HSE06 predicts that HfZr2Ni4Ge2Si2 (space group Immm, No. 71) has a computed band gap of 0.00 eV.

HSEsol predicts that Zn3STe2 (space group C222, No. 21) (-1.5% equibiaxial strain in (001)) has a computed band gap of 1.09 eV.